DFT results

r²SCAN run on Y2Co3 (space group Cmce) finished: K_0 = 90 GPa
r²SCAN run on stannite-type Cu₂ZnSnSe₄ finished: K_0 = 64 GPa
r²SCAN run on BiCuW₂O₈ (space group P-1) finished: K_0 = 91 GPa
r²SCAN run on Ag₅Al₂F₁₂ (space group C2/m) finished: K_0 = 61 GPa
r²SCAN run on Sc₆O₂N (space group R-3) finished: K_0 = 108 GPa
r2SCAN+U run on Ca₂NiTeO₆ (space group P2₁/c) finished: K_0 = 151 GPa
r²SCAN run on MoMnIr₂ (space group P4/mmm) finished: K_0 = 260 GPa
r²SCAN run on Ti₅Pd₄In (space group Pmmm) finished: K_0 = 146 GPa
r²SCAN run on Au₇Al₂Sn₂ (space group P-1) finished: K_0 = 90 GPa
r2SCAN+U run on ZnNiP₂O₇ (space group P-1) finished: K_0 = 90 GPa
r²SCAN run on Zn2SiO4-III (space group Pnma) finished: K_0 = 87 GPa
r²SCAN run on Lu2ZnO4 (space group C2/m) finished: K_0 = 138 GPa
r²SCAN run on HfZrCO (space group R3m) finished: K_0 = 214 GPa
r²SCAN run on YSc₅Rh₆ (space group Cmmm) finished: K_0 = 143 GPa
r²SCAN run on Ti₅Rh₆Ge (space group P2/m) finished: K_0 = 208 GPa
r²SCAN run on Sr₂B₅O₉(OH)·H₂O (space group P1) finished: K_0 = 73 GPa
r2SCAN+rVV10 run on Sr₃TeSe₂ (space group P-3m1) finished: K_0 = 43 GPa
r2SCAN+rVV10 run on C₂₂H₂₀N₂O₃ (space group P1) finished: K_0 = 12 GPa
r²SCAN run on CoAuSe₂ (space group R-3m) finished: K_0 = 94 GPa
r²SCAN run on MgGa8Al2 (space group P-1) finished: K_0 = 57 GPa
r²SCAN run on ScAuGa₂ (space group P4/mmm) finished: K_0 = 103 GPa
r²SCAN run on Ti₂CoPdCu₂Al₂ (space group P-4m2) finished: K_0 = 158 GPa
r²SCAN run on Sc₅Hf₃ (space group Pmm2) finished: K_0 = 73 GPa
r²SCAN run on V₂CoIr (space group P4/mmm) finished: K_0 = 243 GPa
r²SCAN run on BaAg₂O₄ (space group I4₁/a) finished: K_0 = 97 GPa
r²SCAN run on FeCo3 (space group I4/mmm) finished: K_0 = 203 GPa
r²SCAN run on LaPtAl₂ (space group Cmcm) finished: K_0 = 90 GPa
r²SCAN run on Pd2Al (space group Pnma) finished: K_0 = 175 GPa
r²SCAN run on Co₆Ni₅Rh (space group Cmmm) finished: K_0 = 215 GPa
r2SCAN+rVV10 run on tetragonal Ag₂CdI₄ (space group I-42m) finished: K_0 = 18 GPa
r²SCAN run on MgCo₃B₂ (space group P6/mmm) finished: K_0 = 217 GPa
r²SCAN run on BaRh₂AsP (space group I4mm) finished: K_0 = 88 GPa